With r2SCAN, we obtain for Cu substituting for Ru at the Σ3 (112)[1-10] symmetric tilt grain boundary in CsCl-type RuAl (one solute atom per 0.87 nm²) (remark: not checked against measurements; the host has moments that may be an artifact) a minimum segregation energy over all sites, relative to a substitutional site in bulk RuAl (negative if bound) of -0.11 eV.
Calculations on an F atom (bonded to Si of the surface) of reacted ClF3 (split into ClF (with no bond to the surface), CH3F (with CH3 from the slab, with no bond to the surface) and F (on Si)) on α-cristobalite SiO2(101) with 4.9 Si-CH3 per nm² (coverage 0.61 per nm²) with PBEsol ΔSCF on r2SCAN+rVV10 geometries (remark: not checked against measurements; other products may be lower) yield a ΔE_B(F 1s) vs. the mean for inequivalent Cl-bound F in ClF₃(g) of -1.43 eV.
Calculations on Sc(C₂H₅)Cl₂(a) → ScCl₂(a) + C₂H₅(a), Al₃Sc(111), Al/Sc termination with harmonic transition-state theory on r2SCAN+rVV10//rev-vdW-DF2 (remark: the same calculation in rev-vdW-DF2 missed its lab check on barriers; a stray imaginary mode, so a lower structure may lie near) yield a log10 k_fwd (s⁻¹) at 200 °C of 7.0, a log10 k_fwd (s⁻¹) at 300 °C of 8.0, a log10 k_fwd (s⁻¹) at 400 °C of 8.8 and a log10 of the reverse rate constant in s⁻¹ at 300 °C, per site at unit coverages of 9.0.
Calculations on an intermediate of the gas-phase ligand exchange MoO2Br2 + BH3 → MoH(O)2Br + BH2Br (singlet, with both the old and the new bonds) with PW6B95-D3(BJ)//ωB97X-D3(BJ) (remark: not checked against measurements) yield an enthalpy relative to the separated reactants at 298 K of -55.3 kJ/mol.
With ωB97X-D3(BJ), we obtain for gaseous Cu(NH2NH)(acac) (acac: acetylacetonate) a dipole moment μ of 3.88 D.
Calculations on the etch step (*O)2(*SiCl)SiCl + HCl(g) → (*O)(*SiCl)SiCl2 + *OH (HCl breaking the Si-O back bond; O inserted in two of its back bonds) on (100) silicon with a 2×1 dimer reconstruction and every dimer atom singly Cl-terminated (1.18 nm² slab model) with HSE06-D3(BJ)//r2SCAN+rVV10 with a ωB97M-V cluster correction (remark: r2SCAN+rVV10 missed its lab check on barriers) yield an E_act (adsorbed reactants → TS) of 1.65 eV, a saddle-point energy relative to the separated-reactant asymptote of 1.50 eV, an activation energy of the reverse reaction of 1.14 eV and an overall energy barrier (largest rise from any state to a later one) of 1.65 eV.
With r2SCAN+rVV10, we obtain for wurtzite GaN with Zn on 16.7% of the cation sites and Sn on 16.7% of the cation sites (stress-free, one quasi-random Ga32Zn8Sn8N48 cell) (remark: not checked against measurements) a k_t² of 2.4 %.
With r2SCAN+rVV10, we obtain for lone Sn adatom on a suspended 1T-PtSe₂ sheet, one layer thick, with a single Pt vacancy (adsorption site on approach from below) (remark: the atom pulls one of the sheet's from its place) a Bader charge on the Sn atom of 0.78 e, a Hirshfeld spin population of Sn, N↑ − N↓ of 0.16 μB, a total spin moment M_tot of 2 μB and a minimum Sn–Pt distance of 2.70 Å.
With r2SCAN ΔSCF on r2SCAN+rVV10 geometries, we obtain for a surface Ge atom (bonded to 3 Ge, and to Al of the adsorbate; 0.3 Å below the adsorbate-free surface's top heavy atom) beside reacted AlMe3 (split into C2H6Al (on Ge) and CH3 (on Ge)) on pristine p(2×2)-reconstructed Ge(100) with buckled dimers (surface coverage 0.78 nm⁻²) (remark: its lab check passed, but had no case like this; a 3p hole stands in for the 3d one; other products may be lower) a Ge 3d5/2 binding energy (referenced to the vacuum level of the adsorbate-free surface, calibrated to one measured line) of 33.59 eV, a germanium 3d5/2 core-electron binding energy shift (ΔCEBE) from the same level in the substrate of -0.21 eV, a Ge 3d5/2 CLS in the initial-state approximation, relative to the substrate peak of -0.25 eV and a final-state relaxation term in BE(Ge 3d5/2) − BE(substrate Ge 3d5/2) of 0.04 eV.
Calculations on Y substituting for Zr paired with an O vacancy at the 180° domain wall on (010) in polar orthorhombic (Pca2₁) ZrO₂ (same tetragonal distortion in both domains, no polar-layer offset, q = +1, complex at nonpolar parent coordinates (0, 0, 0) and (0.25, -0.25, -0.25), 3-coordinate O site, 54 Å² of DW per complex, DW motion without O leaving its cation tetrahedron) with PBEsol on r2SCAN+rVV10 geometries (remark: not checked against measurements) yield a pristine-wall migration barrier for the same area of wall of 0.098 eV.
Calculations on an intermediate of the gas-phase ligand exchange TiI4 + Al(C2H5)3 → Ti(C2H5)I3 + Al(C2H5)2I (singlet, with both the old and the new bonds) with ωB97M-V//ωB97X-D3(BJ) (remark: not checked against measurements) yield an enthalpy relative to the separated reactants at 298 K of -37.0 kJ/mol.
With rev-vdW-DF2//r2SCAN+rVV10, we obtain for the reaction In(CH3)* + F* + CH4(g) → In(CH3)2* + HF(g) at a top In atom (originally bonded to 3 O and 3 F) on F-covered bixbyite In₂O₃(111) with 3.4 F atoms per nm² (A = 1.78 nm² per surface cell) (remark: not checked against measurements; a state may be metastable) a reaction energy of the ligand uptake step of 2.79 eV.